Q: What does DFT-r2SCAN give for Mg2ZrIn4Sn (I4/mmm)?
A: The avg. Bader vol. (Mg) is 7.7 Å^3, the avg. Bader vol. (Zr) is 21.9 Å^3, the avg. Bader vol. (In) is 29.6 Å^3 and the avg. Bader vol. (Sn) is 28.8 Å^3.

Q: What does DFT-r2SCAN give for Hf1 Sc3 Y1 (P-1)?
A: The shear modulus is 34.8 GPa, the elastic modulus is 87.4 GPa, the Poisson ratio (ν) is 0.25, the crystal density is 5.20 g/cm^3, the bulk modulus of elasticity is 59.2 GPa and the A_U is 0.07.

Task: estimate the DFT-r2SCAN result for Cu4 Si4 Zr3 (Immm).
Answer: Re ε_r at 633 nm wavelength 12 and ε_2 at 633 nm 20

Task: estimate the DFT-r2SCAN result for S3 Ti2 (R-3).
Answer: DOS at E_F 0.58 per eV per atom

Task: estimate the DFT-r2SCAN result for Al3 Cu1 Mg2 (P6_3/mmc) (remark: metallic, and in good metals electrons carry most of the heat).
Answer: bulk/shear modulus ratio 1.76, P-wave velocity V_P 6.61 km/s, transverse elastic wave velocity v_t 3.76 km/s, mean sound velocity v_m 4.18 km/s, characteristic Debye temperature Θ 485 K and minimum lattice contribution to the thermal conductivity 1.2 W/(m·K)

Task: estimate the r2SCAN+rVV10 result for AgHgCl4 (P21/c).
Answer: net magnetization 0.00 μB/atom

Q: What does DFT-r2SCAN give for Co1 Hf4 Pt1 (I422)?
A: The Hf 5d partial density of states at the Fermi level per eV per Hf atom is 0.83, the Co 3d partial density of states at the Fermi level per eV per Co atom is 0.52 and the Pt 5d partial density of states at the Fermi level per eV per Pt atom is 0.15.

Task: estimate the DFT-r2SCAN result for B1 F4 In1 (Pmn2_1).
Answer: avg. Bader vol. (In) 31.4 Å^3, avg. Bader vol. (B) 1.0 Å^3 and avg. Bader vol. (F) 16.5 Å^3

Task: estimate the r2SCAN+rVV10 result for Cu1 P2 Se6 (C2/c).
Answer: cell volume per atom 24.0 A^3/atom

Task: estimate the r2SCAN+U result for Cl3 Cu3 O3 Te1 (P-1).
Answer: electric field gradient (EFG) V_zz at tellurium nuclei -44.4 ×10²¹ V/m² and quadrupole asymmetry parameter for tellurium 0.04

Task: estimate the r2SCAN shifted to the HSE06 gap result for Cs1 Ir1 S2 (R-3m).
Answer: refractive index extrapolated to infinite wavelength 2.77, ε_∞ 7.68, optical constant n at 589 nm 3.05, double refraction at long wavelengths 0.485, Δn at 589 nm 0.669 and direct absorption edge (α = 1 μm⁻¹) 2.50 eV

Q: What does DFT-r2SCAN give for Mo1 Rh1 V2 (P4/mmm)?
A: The formation energy from the elements is -0.26 eV/atom.